Calculations on mobile electrons in barium niobium oxide (BaNbO$_3$) [P6$_3$/mmc] with r2SCAN with spin–orbit coupling (remark: The undoped crystal's own electrons and holes change the coefficient by 10 μV/K or more up to 10¹⁹ per cm³ at 300 K, up to 10²⁰ at 600 K and up to 10²¹ at 900 K, and the second set's often at heavier doping and lower temperature too. Those values, of which some even have their sign reversed, hang on the gap, and on giving electrons and holes the same relaxation time. r2SCAN usually makes a gap too narrow. HSE06 gives these bands a gap of 0.84 eV) yield a thermopower at 300 K for a doping level of 1e+18 cm⁻³ of 65 μV K⁻¹, a thermopower at 300 K for a doping level of 1e+19 cm⁻³ of -66 μV K⁻¹, a thermopower at 300 K for a doping level of 1e+20 cm⁻³ of -165 μV K⁻¹ and a thermopower at 300 K for a doping level of 1e+21 cm⁻³ of -56 μV K⁻¹.
With r2SCAN with spin–orbit coupling, we obtain for holes in the valence band of niobium sulfide (Nb$_2$S$_9$) [P$\bar{1}$] (remark: The undoped crystal's own electrons and holes change the coefficient by 10 μV/K or more up to 10¹⁸ per cm³ at 900 K, and the second set's often at heavier doping and lower temperature too. Those values hang on the gap, and on giving electrons and holes the same relaxation time. r2SCAN usually makes a gap too narrow. HSE06 gives these bands a gap of 2.04 eV) a thermopower at 300 K for a doping level of 1e+18 cm⁻³ of 633 μV K⁻¹, a thermopower at 300 K for a doping level of 1e+19 cm⁻³ of 435 μV K⁻¹, a thermopower at 300 K for a doping level of 1e+20 cm⁻³ of 242 μV K⁻¹ and a thermopower at 300 K for a doping level of 1e+21 cm⁻³ of 62 μV K⁻¹.
With r2SCAN with spin–orbit coupling, we obtain for electrons in cubic perovskite CsCdF3 [Pm-3m] a thermopower at 300 K for a doping level of 1e+18 cm⁻³ of -384 μV K⁻¹, a thermopower at 300 K for a doping level of 1e+19 cm⁻³ of -195 μV K⁻¹ and a thermopower at 300 K for a doping level of 1e+20 cm⁻³ of -59 μV K⁻¹.
Calculations on mobile electrons in lanthanum titanium oxide (La$_2$Ti$_3$O$_9$) [C2/m] with r2SCAN with spin–orbit coupling yield a thermopower at 300 K for a doping level of 1e+18 cm⁻³ of -557 μV K⁻¹, a thermopower at 300 K for a doping level of 1e+19 cm⁻³ of -360 μV K⁻¹, a thermopower at 300 K for a doping level of 1e+20 cm⁻³ of -174 μV K⁻¹ and a thermopower at 300 K for a doping level of 1e+21 cm⁻³ of -39 μV K⁻¹.